## CaPbTe2 [P4/mmm], (100) surface
r2SCAN+rVV10 results
E_surf: 0.55 J/m^2